Computed values

Compound	Symmetry	Theory	Bulk modulus K [GPa]
TaNi6Ga	P4/mmm	DFT-r2SCAN	223
intermetallic RuGa3	P4_2/mnm	r2SCAN+rVV10	127
SrGeSe2	Pmc21	r2SCAN+rVV10	43
intermetallic Pd3CuAl	Cmcm	DFT-r2SCAN	175
Li3MgAg6	P21/m	DFT-r2SCAN	60
IrSi3P3	P1	r2SCAN+rVV10	149
tantalum vanadium silicide (Ta3V7Si6)	Cm	DFT-r2SCAN	213
Hf5CuSb3	P63/mcm	r2SCAN+rVV10	137
rubidium neodymium telluride (RbNdTe4)	P4/nbm	r2SCAN+rVV10	30
aluminum selenide (AlSe)	P6_3/mmc	r2SCAN+rVV10	31
intermetallic UFe4Al8	I4/mmm	DFT-r2SCAN	117
CaSiH	R-3m	DFT-r2SCAN	58
FeSn2	Fddd	DFT-r2SCAN	77
In3AsTeSe2	Cm	r2SCAN+rVV10	32
Zr5BN4	I4/m	DFT-r2SCAN	239
Sr2NiO3F	I4mm	DFT-r2SCAN	115
tantalum aluminum nitride (Ta3AlN)	Cmcm	DFT-r2SCAN	233
nickel platinum oxide (NiPtO2)	R-3m	r2SCAN+U	201
NbFe6Ge6	P6/mmm	DFT-r2SCAN	148
hafnium sulfide (Hf2S)	P6_3/mmc	DFT-PBEsol	142
Ba4Zr3TiO12	Im-3m	DFT-r2SCAN	167
intermetallic Pr12Ni6Ga	Im-3	DFT-r2SCAN	47
Hg2CdTe2S	Cmc2_1	r2SCAN+rVV10	48
Ti7Ta8WC16	P-1	DFT-r2SCAN	307
intermetallic U2Ir3Ga	P6_3/mmc	DFT-r2SCAN	199
LaFeSi2	Cmcm	DFT-r2SCAN	96
Hf4CN	Imma	DFT-r2SCAN	163
intermetallic Y7RhPd40Sn8	I4/mmm	DFT-r2SCAN	138
Y4Ge2N	I4/mmm	DFT-r2SCAN	89
Ba2GeTe2Se2	P2_1/m	DFT-r2SCAN	27
intermetallic ScZr2Bi	Cmcm	r2SCAN+rVV10	83
CsKS	P4/nmm	r2SCAN+rVV10	20